DFT results

With DFT (PBE), we obtain for Be$_8$Cr$_3$Nb in P3m1, trigonal a volume per atom of 10 Å³ per atom.